SCAN gives a (110) film of gallium antimonide (ca. 11 Å thick) a computed min. direct gap of 0.658 eV.
DFT-PBE predicts that the trigonal Pb3SSeTe(11-20) surface [P3m1, trigonal] (4.4 Å slab) has a computed min. direct gap of 1.602 eV.